{"compound": "Ga4P2AsSb", "space_group": "R3m", "system": "(11-20)-oriented surface, 10.2-Å-thick slab", "method": "r²SCAN", "surface formation energy [J m⁻²]": 0.6}
{"compound": "trigonal trimagnesium dibismuthide", "method": "GGA-PBE", "lattice constant a [Å]": 4.714, "c [Å]": 7.419, "density [g/cc]": 5.709, "average nearest-neighbor distance [Å]": 2.992, "separation of the closest pair of atoms [Å]": 2.946, "measured": "a = 4.675, c = 7.416 Å (α (low-temperature), La2O3 type), density = 5.945 g/cm³ (298 K)"}
{"compound": "CoNi3Si8", "space_group": "Pmmm", "system": "neutral Ni interstitial, 24-atom cell, μ_i = μ_i(pure element)", "method": "SevenNet-l3i5 (machine-learned potential)", "defect formation enthalpy ΔH_f [eV]": 0.2}
{"compound": "In3ScO6", "space_group": "R3", "method": "SevenNet-0 (machine-learned potential)", "formation energy [eV/atom]": -2.1}